Calculated properties

formula, space group, case, method, remark, result, experiment
HfPtCuIn, P4222, -, LDA, doubtful: it includes the strain energy of another functional's geometry, energy relative to the F-43m order 137.5 meV/atom, -
Ba2FeTaO6, P4/mmm, +0.8% biaxial strain in the (001) plane, PET-OMat-S (machine-learned potential), not the ground state, volume 14 Å³ per atom, -
SrMoPO2, P4/mmm, -, r²SCAN, -, volume 16 Å³ per atom, -
In3BN2P2, P3m1, -, PBEsol, -, volume 17 Å³ per atom, -
Ti2FeIr2CuGa2, P-4m2, ordered P-4m2 structure with 100% unlike-atom pairs, BLYP, -, density of states within about 0.4 eV of the Fermi level 0.589 states/eV per atom, -
cobalt copper oxide (Co3CuO), Pm-3m, -, BEEF-vdW, -, energy of formation 0.0 eV per atom, -
Ga5AlP2As4, Pmm2, -, GFN1-xTB (tight binding), -, lowest optical phonon at the zone centre (negative if imaginary) 47.95 cm⁻¹, -
Sc3FeGa3Ge2, P-62m, -1% biaxial strain in the (10-10) plane, r²SCAN, -, "density of states within about 0.2 eV of the Fermi level 0.237 states/eV per atom; energy relative to the unstrained cell 2.459 meV/atom; mean in-plane stress, positive in tension -2.294 GPa", -
calcium lanthanum sodium selenide (Ca2LaNaSe4), Cmmm, -, PET-OMAD-S (machine-learned potential), -, energy of formation -1.8 eV per atom, -
CrCo3, Pm-3m, -, BEEF-vdW, -, bulk modulus 251 GPa, -
hafnium nickel silicide (HfNi3Si4), Pm, (010)-plane biaxial strain: -3%, PBEsol, -, volume 13 Å³ per atom, -
barium strontium mercury antimonide (BaSrHg2Sb2), P-3m1, -, LAK, -, calculated band gap 0.0 eV, -
TaAs2 (tantalum diarsenide), C2/m, (001)-plane biaxial strain: -1%, r²SCAN, -, "energy relative to the unstrained cell 3.669 meV/atom; mean in-plane stress, positive in tension -3.252 GPa", -
CaLaSe2, P4/mmm, -, PBEsol, -, bulk modulus 65 GPa, -
cesium tin oxide (Cs2SnO2), P-1, using the Cs2PbO2 cell parameters, HSE06, -, calculated band gap 2.3 eV, -
C6Br6, P21/c, -, DD-PBE0, -, calculated smallest direct gap 4.467 eV, -
Mn2C, I4/mcm, on the lattice of Mn2B, mTASK, -, density of states within about 0.2 eV of the Fermi level 0.376 states/eV per atom; spin polarisation near the Fermi level 23.62 %; largest spin moment on one atom 2.907 μB, -
Hf-Ti-Ag compound HfTiAg10, I4/mmm, -1% [001] uniaxial strain, PBEsol, -, "density of states within about 0.4 eV of the Fermi level 0.557 states/eV per atom; energy relative to the unstrained cell 0.338 meV/atom; uniaxial stress, positive in tension -0.665 GPa", -
Pd (palladium), Fm-3m, -, r²SCAN, -, elastic constant C44 73.34 GPa; Poisson's ratio (Hill average) 0.384; longitudinal speed of sound in a polycrystal 4.591 km/s; transverse speed of sound in a polycrystal 1.994 km/s; elastic Debye temperature 271.6 K, "C44 = 71.2 GPa (fcc, 0 K), Poisson's ratio = 0.39 (fcc), longitudinal speed of sound = 4.68 km/s, transverse speed of sound = 1900 m/s (fcc), Debye temperature = 275 K"
yttrium gallium oxide (Y3GaO), Pm-3m, -, sX-LDA, -, calculated band gap 0.0 eV, -
tungsten molybdenum oxide (WMoO6), -, "ultrathin sheet, in-plane strain: +2%, biaxial", SCAN, doubtful, electron affinity 7.3 eV, -
gallium aluminum indium nitride (Ga4AlInN6), Cmmm, +0.8% [001] uniaxial strain, HISS, -, calculated band gap 2.1 eV, -
Mg2SeS, P-4m2, -2% [100] uniaxial strain, DD-r2SCANH, -, calculated smallest direct gap 4.653 eV, -
Pt-Ag compound Pt3Ag5, Cmmm, shear strain of +2.25% between the [100] and [010] directions, TM, -, density of states within about 0.2 eV of the Fermi level 0.458 states/eV per atom, -
gallium aluminum phosphide (Ga2AlP3), Cm, at 1 GPa, WC, -, hole mass (harmonic mean over directions) 0.308 m_e, -
barium copper chromium arsenide (BaCuCrAs2), I-4m2, parallel (FM) spin order, AM05, -, net moment 0.6 μB per atom, -
calcium bismuth tantalum oxide (Ca2BiTaO6), C2/m, -, MS2, doubtful: it includes the strain energy of another functional's geometry, energy relative to the Amm2 structure -118.0 meV/atom, -
Sn3Zn3Se4Te2, P3m1, -, PBEsol, -, volume 31 Å³ per atom, -
copper aluminum indium sulfide (Cu4AlInS6), Cm, +2% [001] uniaxial strain, r²SCAN, -, longest distance from Cu to its first shell of neighbours 2.354 Å; mean transverse strain -0.667 %, -
palladium nickel germanide (PdNi7Ge4), P-3m1, -, optPBE-vdW, doubtful: it includes the strain energy of another functional's geometry, energy of formation -0.2 eV per atom, -
1T-Sc2CCl2, -, -, rVV10, -, calculated band gap 0.8 eV, -
Hf-V-Rh compound Hf2V3Rh, R-3m, -, r2SCAN+D3(BJ)-ATM, -, density of states within about 0.2 eV of the Fermi level 0.550 states/eV per atom, -